We ran rev-vdW-DF2 on InSbS₄ [P2/m, No. 10] and found that its computed E_g^dir is 0.509 eV.